DFT results

HfO₂, polar orthorhombic phase (Pca21), (011) film at 0% biaxial strain, uniform polarization reversal with the polar and spacer layers swapping roles
functional: HSE06 on r²SCAN+rVV10 geometries
remark: not checked against measurements
energy barrier for polarization reversal: 81.4 meV per formula unit

am-InGaZnO₄ with a surface OH concentration of 6.9 per nm², Si atom (bonded to 3 H and N, and to O of the surface) of intact adsorbed SiH3(NMe2), coverage 0.86 per nm²
functional: HSE06 ΔSCF on r²SCAN+rVV10 geometries
remark: its lab check passed, but had no case like this; one small patch, and a learned potential made the glass; the surface is metastable, as it has a lower form; partly dissociated, with a bond stretched by over 18%
Si 2p3/2 core-electron binding energy (CEBE) from the adsorbate-free substrate's vacuum level on a scale anchored to one measured line: 105.90 eV

the reaction cyclo[C(CH2CH3)(SiCl3)CHCHCHCH]* → cyclo[C(CH2CH3)(SiCl2)CHCHCHCH]* + Cl* on Ni/Si-terminated NiSi(111)
functional: harmonic transition-state theory on r²SCAN+rVV10//rev-vdW-DF2
remark: the same calculation in rev-vdW-DF2 missed its lab check on barriers
log10 k_fwd (s⁻¹) at 200 °C: -2.0
log10 k_fwd (s⁻¹) at 300 °C: 0.7
log10 k_fwd (s⁻¹) at 400 °C: 2.6
300 °C reverse rate constant per site at unit coverages, log10(k/s⁻¹): -11.4
log10 of the reaction probability per gas-surface collision at 300 °C: -1.4

P substituting for one W atom at a depth of 3.1 Å in Si-terminated tetragonal WSi₂(112)
functional: rev-vdW-DF2
remark: metastable, as a structure with a displaced host atom lies lower
P height above the topmost atoms of the clean surface: -3.34 Å
P off-centering distance: 0.69 Å
nearest P–Si separation: 2.25 Å
nearest P–W separation: 2.64 Å
P Bader charge: -1.00 e
maximum host-atom displacement: 0.52 Å

the second transition state in the aqueous cleavage of the Ge-Si bond of Ge(SiH3)(OH)2-SiH3 (a cluster model of SiGe) by water (helped by H3PO4), 3 further explicit waters, etchant at 1 mol/L, direct path with no adduct; at this point: H transfer
functional: B3LYP-D4/C-PCM
Ge(central)–Si(leaving) bond length: 6.388 Å
absolute value of the imaginary frequency: 107 cm⁻¹

β-Ga₂O₃, substitutional sodium on the gallium site, octahedral Ga site, charge -2, no free-carrier scattering, 1e20 defects/cm³
functional: PBEsol (partly with r²SCAN force constants) + T-matrix and Boltzmann transport
remark: the same calculation in r2SCAN missed its lab check on dopants that give free carriers; the defect's scattering is probably a little low; the longest shear waves are probably too slow
defect contribution to the mean phonon scattering rate at 1 THz: 0.40 ns⁻¹

ZB ZnO containing 8.33% beryllium (cation basis), stress-free, one quasi-random Zn44Be4O48 cell
functional: DFT (LDA)
remark: not checked against measurements
a: 4.426 Å

bare Mo(110), butylamine adsorbed, 1.12 nm² cell
functional: rev-vdW-DF2//r²SCAN+rVV10
remark: this method missed its lab check on desorption
ΔE_ads for the molecularly adsorbed state (negative = stable): -1.50 eV

(101)-oriented α-cristobalite SiO₂ with a single-silanol surface concentration of 4.9 × 10¹⁴ cm⁻², surface O atom (bonded to Si, and to Mo of the adsorbate; 0.4 Å below the adsorbate-free surface's top heavy atom) beside the adsorbed product of the step O-MoCl4* + HCOOH → O-MoCl3(O2CH)* + HCl (earlier: MoCl5 binds at O-H and loses Cl as HCl), coverage 0.61 per nm²
functional: PBEsol ΔSCF on r²SCAN+rVV10 geometries
remark: its lab check passed, but had no case like this; the product may have lower forms
O 1s core-electron binding energy (CEBE) from the adsorbate-free substrate's vacuum level on a scale anchored to one measured line: 538.56 eV
O 1s BE shift from the substrate signal: 0.61 eV

Ir (space group Fm3̄m), free-standing (100) slab, 1.16 nm thick,, 6 atomic layers, with 6.7 H atoms/nm² adsorbed in an ordered layer on the top face, 300 K, current along [001]
functional: PBEsol + non-self-consistent spin-orbit coupling on rescaled r²SCAN geometries
remark: not checked against measurements
ballistic conductance per unit width for a Fermi level shift of -0.2 eV: 19.6 G₀/nm
ballistic conductance per unit width for a Fermi level shift of -0.1 eV: 18.9 G₀/nm
ballistic conductance per unit width for a Fermi level shift of +0.1 eV: 19.8 G₀/nm
ballistic conductance per unit width for a Fermi level shift of +0.2 eV: 19.7 G₀/nm

β-Si3N4(0001) with 6.0 OH and 6.0 NH per nm², bis(2,4-dimethylpentadienyl)ruthenium adsorbed, 1.50 nm² cell
functional: transition-state theory on HSE06-D3(BJ)//r²SCAN+rVV10
remark: not checked against measurements; the slab has a lower form
Arrhenius activation energy Ea,des for desorption of the intact molecule, T = 250 °C: 0.83 eV
log10(k_des/s⁻¹) for molecular desorption at 150 °C: 7.8
log10(k_des/s⁻¹) for molecular desorption at 250 °C: 9.7
log10(k_des/s⁻¹) for molecular desorption at 350 °C: 11.0
log10(k_des/s⁻¹) for molecular desorption at 450 °C: 11.9

CH₃CHNCH₃ adsorbate on the Al/Sc-terminated Al₃Sc(111) facet
functional: detailed balance with unit sticking on RPBE//rev-vdW-DF2
remark: the same calculation in rev-vdW-DF2 missed its lab check on binding energies
log10 of the rate constant for desorption in s⁻¹ at 200 °C: 12.3
log10 of the rate constant for desorption in s⁻¹ at 300 °C: 13.3
log10 of the rate constant for desorption in s⁻¹ at 400 °C: 14.0